{"compound": "clean α-Al₂O₃(0001) surface", "system": "surface Al atom (bonded to 3 O, and to Cl of the adsorbate; 0.4 Å above the adsorbate-free surface's top heavy atom; Al-O 1.72 to 1.75 Å, Al-adsorbate Cl 2.28 Å; one of 3 alike) beside the adsorbed product of the step SiCl3* → SiCl2* + Cl* (earlier: Si2Cl6 dissociates at its bond to SiCl3; SiCl3 = trichlorosilyl), surface coverage 0.73 nm⁻²", "method": "HSE06 ΔSCF on r²SCAN+rVV10 geometries", "remark": "its lab check passed, but had no case like this; its calibration, in a metal, may not carry over; the product may have lower forms", "EB(Al 2p3/2) (adsorbate-free surface E_vac = 0, calibrated to one experimental line) [eV]": 78.37}
{"compound": "AlN(0001) surface with three F atoms per four surface Al atoms", "system": "surface Al atom (bonded to F and 3 N; 1.7 Å below the adsorbate-free surface's top heavy atom; one of 2 alike) beside intact adsorbed ZrCl4, surface coverage 1.00 nm⁻²", "method": "PBEsol ΔSCF on r²SCAN+rVV10 geometries", "remark": "its lab check passed, but had no case like this; the slab has an unscreened polarization field; the slab's own field lowers the top's lines by roughly 0.55 eV against the substrate's; its calibration, in a metal, may not carry over; a bond of the surface opens", "EB(Al 2p3/2) (adsorbate-free surface E_vac = 0, calibrated to one experimental line) [eV]": 79.55}
{"compound": "pristine aluminum (111) substrate", "system": "surface Al atom (bonded to 6 Al, and to F of the adsorbate; 0.4 Å above the adsorbate-free surface's top heavy atom; one of 2 alike) beside reacted XeF2 (split into Xe (with no bond to the surface) and 2 × F (on Al)), surface coverage 0.91 nm⁻²", "method": "PBEsol ΔSCF on r²SCAN+rVV10 geometries", "remark": "its lab check passed, but had no case like this; other products may be lower", "Al 2p3/2 binding energy (referenced to the Fermi level, calibrated to one measured line) [eV]": 72.94, "binding energy offset of the aluminum 2p3/2 photoemission peak from the substrate's own peak [eV]": 0.30}